Calculated properties

(010) strontium metatantalate surface (space group No. 12), thickness t = 7.7 Å / DFT-LDA / electron affinity: 3.02 eV
(100) MgPb2SSe2 surface (space group No. 44), thickness t = 10.2 Å / r2SCAN+SOC / electron affinity: 4.07 eV
Co2Ge3O8 (space group C2/m), (100) surface, 14.3 Å film / r2SCAN meta-GGA (remark: doubtful: the cells may be in different spin or electronic states, so their differences needn't come from the stated change) / electron affinity: 3.87 eV
BaCaSn (space group Pnma), (001) surface, 14.3 Å film / HSE06 hybrid DFT / electron affinity: 1.89 eV
(110) NaAlSe2 surface (space group No. 122), thickness t = 7.0 Å / PBEsol+D3 / electron affinity: 2.62 eV
(001) PdSnS surface (space group No. 198), thickness t = 9.2 Å / SCAN+rVV10 / electron affinity: 4.75 eV
tungsten(IV) selenide, 2D slab / HISS / electron affinity: 3.42 eV
(010) Ba2CaS3 surface (space group No. 71), thickness t = 12.3 Å / HSE06 hybrid DFT / electron affinity: 1.74 eV
(100) ordered MgS0.8Se0.2 surface (space group No. 139), thickness t = 7.4 Å / r2SCAN meta-GGA / electron affinity: 3.12 eV
(001) distrontium silicate surface (space group No. 70), thickness t = 12.9 Å / r2SCAN meta-GGA / electron affinity: 1.91 eV
(101) lanthanum oxide bromide surface (space group No. 129), thickness t = 14.3 Å / HSEsol / electron affinity: 0.95 eV
(010) B3PAsSb surface (space group No. 8), thickness t = 6.8 Å / PBEsol+D3(BJ) / electron affinity: 4.67 eV
(010) KHg2AlS4 surface (space group No. 23), thickness t = 11.2 Å / HSEsol+SOC / electron affinity: 3.94 eV
(010) diyttrium triselenide surface (space group No. 15), thickness t = 12.0 Å / r2SCAN meta-GGA / electron affinity: 3.46 eV
PbI2 (space group P3m1), sheet, 1 layer / HSE06 hybrid DFT / electron affinity: 3.59 eV
BaOsF6 (space group R-3m), (11-20) surface, 3.8 Å film / r2SCAN meta-GGA / electron affinity: 4.58 eV
CsTiTe2 (space group C2/c), (001) surface, 8.8 Å film / r2SCAN meta-GGA / electron affinity: 4.04 eV
(010) copper indium disulfide surface (space group No. 33), thickness t = 11.6 Å / DFT (PBEsol) / electron affinity: 4.51 eV [observed: CuInS2 (chalcopyrite, I-42d): electron affinity 4.04 eV]
(110) FrRbMnF6 surface (space group No. 216), thickness t = 9.4 Å / DFT (PBEsol) / electron affinity: 4.49 eV
(100) indium monophosphide surface (space group No. 136), thickness t = 17.9 Å / OFR2 / electron affinity: 4.12 eV [observed: InP (F-43m): electron affinity 4.3 eV ((100) face, cleaned and annealed surface, UV photoemission)]
CdZn3S2Te2 (space group P3m1), (11-20) surface, 6.2 Å film / MGGAC / electron affinity: 3.34 eV
In2Se5 (space group I4/m), (100) surface, 10.9 Å film / HSE06 hybrid DFT / electron affinity: 4.40 eV
Ga2Al2BAs5 (space group R3m), (11-20) surface, 3.9 Å film / r2SCAN+rVV10 / electron affinity: 3.76 eV
Sn3TeSeS4, 2D slab / HSE03 (remark: doubtful) / electron affinity: 4.96 eV
MgLa2HfO6, film with its surfaces parallel to the (11-20) planes, film thickness ~11 Å / SG4 / electron affinity: 1.79 eV
(100) CdHgOSe surface (space group No. 29), thickness t = 6.7 Å / r2SCAN+rVV10 / electron affinity: 4.79 eV
(001) cubic calcium zirconium hexafluoride surface (space group No. 225), thickness t = 4.3 Å / HISS / electron affinity: 2.11 eV
(010) In4GaPAs4 surface (space group No. 8), thickness t = 4.2 Å / r2SCAN+rVV10 / electron affinity: 3.54 eV
(100) BaSrSi surface (space group No. 62), thickness t = 4.2 Å / HISS+SOC / electron affinity: 1.85 eV
ordered GaTe0.25S0.75 (space group No. 8), 2D slab, 1L nanosheet / rVV10 (remark: doubtful) / electron affinity: 4.16 eV
(110) Mg2Nb2O7 surface (space group No. 12), thickness t = 10.4 Å / r2SCAN meta-GGA / electron affinity: 3.87 eV
(10-11) lanthanum yttriate surface (space group No. 191), thickness t = 4.0 Å / HSE12 / electron affinity: 1.00 eV